Cd2SrK2Te4 (C2/m), under biaxial strain of -1.6% in the (010) plane / DFT-r2SCAN / energy difference ΔE with respect to the unstrained lattice 2.645 meV per atom / mean in-plane normal stress in the tension-positive convention -0.646 GPa
AgCu4Ir (P3m1), +2% [11-20] uniaxial strain / DFT (LDA) / energy difference ΔE with respect to the unstrained lattice 2.443 meV per atom / uniaxial stress (+ tensile, − compressive) 3.202 GPa